Calculated properties

With r2SCAN+rVV10 with HSE06 band edges, we obtain for a magnesium dopant on a copper site (Mg_Cu) in Cu₂ZnGeTe₃S [Cm] a (0/+) charge transition level above the VBM of 0.47 eV and a (0/+) charge transition level below the CBM of 0.02 eV.

With r2SCAN with HSE06 band edges, we obtain for a carbon dopant on an oxygen site (C_O) in orthorhombic-I HfO₂ [Pbca] (Wyck. 8c, x/a = 0.13, y/b = 0.71, z/c = 0.37) an unpaired electron count at charge +4 of 0.00, an unpaired electron count at charge +3 of 1, an unpaired electron count at charge +1 of 1, an unpaired electron count at charge 0 of 0.00, an unpaired electron count at charge -1 of 1 and an unpaired electron count at charge -2 of 0.00.

Calculations on the Fe₂AuAl₃ (101) surface [P4/mmm] (top layer Al, then AuAl) with r2SCAN yield a workfunction of 3.99 eV.

With r2SCAN+rVV10, we obtain for the NaDySe₂ (101̄4) surface [R3̄m] (top layer NaDySe₂, then NaDySe₂, from the bulk band edges) (remark: 4f levels left out) an electron affinity of 3.10 eV.

Calculations on a randomly substituted solid solution of Y₅Ge₀.₇₅Si₂.₂₅ [P6₃/mcm] with r2SCAN yield a mixing energy of -0.2 meV/atom, an Ω (regular solution model) of -0.003 eV per shared site, a density ρ of 4.69 g/cm3 and a volume in excess of the Vegard's law prediction of 0.0 %.

With DD-RSH-CAM, we obtain for a lanthanum dopant on a barium site (La_Ba) in BaCa(CO₃)₂ [P2₁/m] a (-/+) charge transition level above the VBM of 6.90 eV, a (-/+) charge transition level below the CBM of 2.54 eV, a (2-/-) charge transition level above the VBM of 8.15 eV, a (2-/-) charge transition level below the CBM of 1.29 eV, a (3-/2-) charge transition level above the VBM of 8.37 eV and a (3-/2-) charge transition level below the CBM of 1.07 eV.

With r2SCAN, we obtain for the (100) surface of FeCr2Se4 [C2/m] (ending in Cr over Se) a magnetic moment within the atomic spheres of the uppermost Cr atoms of 2.85 Bohr magnetons and a magnetic moment within the atomic spheres of the uppermost Fe atoms of 3.52 Bohr magnetons.

With r2SCAN with HSE06 band edges, we obtain for a fluorine monovacancy (V_F) in Ba₂CaF₆ [Immm] (site multiplicity 4, Wyckoff letter h, frac. coords 0 0.28 0.5) (remark: further charges may be stable) a (0/+) charge transition level above the VBM of 7.36 eV, a (0/+) charge transition level below the CBM of 1.30 eV, a (-/0) charge transition level above the VBM of 8.28 eV and a (-/0) charge transition level below the CBM of 0.38 eV.

With r2SCAN with HSE06 band edges, we obtain for a lithium dopant on a calcium site (Li_Ca) in CaY₂S₄ [Pnma] (remark: further charges may be stable) a (+/3+) charge transition level above the VBM of 0.27 eV, a (+/3+) charge transition level below the CBM of 2.19 eV, a (-/+) charge transition level above the VBM of 0.30 eV and a (-/+) charge transition level below the CBM of 2.17 eV.

Calculations on interstitial Li in Y2(CN2)3 [C2/m] (in equilibrium with the phases into which the crystal would decompose) with r2SCAN with HSE06 band edges yield an energy of formation for net charge +1 with the electron chemical potential at the VBM of -1.78 eV and an energy of formation for net charge 0 with the electron chemical potential at the VBM of 1.57 eV.

Calculations on a neutral ruthenium monovacancy (V_Ru) in orthorhombic RuB₂ (μ_Ru at the Ru-rich limit) with r2SCAN yield a defect formation energy of 3.89 eV.

With r2SCAN+rVV10 with HSE06 band edges, we obtain for an antimony dopant on a germanium site (Sb_Ge) in Cu₂CdGeTe₃S [Cm] an emission FWHM at 300 K for hole capture in charge state 0 of 0.19 eV.

Calculations on the complex formed by a titanium dopant on a zirconium site and a zirconium monovacancy (Ti_Zr–V_Zr) in monoclinic ZrO₂ with r2SCAN (remark: the host may rearrange around Ti_Zr–v_Zr(-2); Ti_Zr–v_Zr can rearrange into a lower defect; the host may rearrange around v_Zr(-2); v_Zr can rearrange into a lower defect) yield an Eb for (Ti_Zr-V_Zr) (q = -2) formed from Ti_Zr (q = 0) + V_Zr (q = -2) (positive = bound) of 0.46 eV.

Calculations on a holmium dopant on a thorium site (Ho_Th) in Rb₂SrThS₄ [P2/m] with r2SCAN+rVV10 with HSE06 band edges yield a luminescence band width at 300 K for capture of an electron by the defect with charge 0 of 0.44 eV.

Calculations on Al on Ge's site in Mg2SnGeP4 [I-4] with HSE06 (remark: further charges may be stable) yield a (-/0) charge transition level above the VBM of 0.09 eV and a (-/0) charge transition level below the CBM of 2.18 eV.

Calculations on Ca on Mo's site in scheelite-type CaMoO4 [I41/a] with HSE06 yield a (3+/4+) charge transition level above the VBM of 0.45 eV, a (3+/4+) charge transition level below the CBM of 4.61 eV, a (2+/3+) charge transition level above the VBM of 1.63 eV, a (2+/3+) charge transition level below the CBM of 3.43 eV, a (+/2+) charge transition level above the VBM of 1.77 eV and a (+/2+) charge transition level below the CBM of 3.29 eV.